{"compound": "monoclinic LiCdCl₃", "space_group": "#11", "method": "r2SCAN+rVV10", "computed min. direct gap [eV]": 4.41}